{"compound": "Cs2CaO2", "space_group": "P-3m1", "method": "WC", "remark": "without LO-TO splitting", "maximum zone-center phonon frequency (no LO-TO splitting) [1/cm]": 407}
{"compound": "Sn4S2SeTe", "space_group": "Cm", "method": "PBEsol", "remark": "without LO-TO splitting", "maximum zone-center phonon frequency (no LO-TO splitting) [1/cm]": 191}
{"compound": "Mo5IrAl2", "space_group": "P-4m2", "method": "PBEsol", "remark": "without LO-TO splitting", "maximum zone-center phonon frequency (no LO-TO splitting) [1/cm]": 366}
{"compound": "CuGeF6", "space_group": "P-1", "method": "HSE06", "remark": "without LO-TO splitting", "maximum zone-center phonon frequency (no LO-TO splitting) [1/cm]": 674}